First-principles data

LAK run on RbKZn2Sb2 (#164) finished: calculated band-gap energy = 1.17 eV
DFT (PBEsol) run on Pt5AlSi (#123) finished: elastic modulus C33 = 354.1 GPa, elastic modulus C44 = 102.9 GPa, ν (Hill average) = 0.323, longitudinal wave speed cL in a polycrystal = 4.756 km/s, aggregate shear-wave velocity VS = 2.433 km/s, θD from elastic constants = 329.8 K
DFT (r2SCAN) run on TaAuAl (I4mm) finished: (ρλ)_ab = 10.71 10⁻¹⁶ Ω m², out-of-plane (c-axis) ρλ product = 22.93 10⁻¹⁶ Ω m²
N12 run on Cs3OI (#221) finished: bulk modulus = 15 GPa
hybrid DFT (HSE06) run on LaLu3S4TeSe (#1) finished: Γ-point frequency of the computational cell's topmost phonon branch = 328.1 cm^-1, formation energy referenced to the C2/m phases of Lu4S4TeSe and La4S4TeSe = 19.74 meV atom⁻¹
DFT (PBEsol) run on Mg3Cd2HgS6 (#156) finished: elastic modulus C13 = 43.91 GPa, elastic modulus C33 = 87.45 GPa, elastic modulus C44 = 15.25 GPa, ν (Hill average) = 0.370, longitudinal wave speed cL in a polycrystal = 4.513 km/s, aggregate shear-wave velocity VS = 2.053 km/s
SOGGA11 run on ordered Sr0.5Ba0.5O (#141) finished: enthalpy of formation = -2.07 eV atom⁻¹
r2SCAN+rVV10 run on Mo4Se3 (#166) finished: mass density = 8.472 g cm⁻³, mean NN distance = 2.512 Å, a-axis lattice constant = 3.172 Å, unit-cell parameter c = 41.88 Å, mean first-shell distance at the Mo site = 2.543 Å
BEEF-vdW run on Pt3S (#63) finished: mean density of states in a window of roughly ±0.2 eV centred on EF = 0.683 states/eV per atom
hybrid DFT (HSE06) run on IrRhZnGa (F-43m) finished: mean density of states in a window of roughly ±0.2 eV centred on EF = 0.192 states/eV per atom, ⟨vF⟩ = 11.68 10⁵ m/s
DFT-LDA run on CuAl3As2Te2 (#115) finished: calculated band-gap energy = 0.74 eV
DFT-LDA run on BeCdHg2Te4 (P-42m) (remark: doubtful: it includes the strain energy of another functional's geometry) finished: enthalpy of formation = -0.22 eV atom⁻¹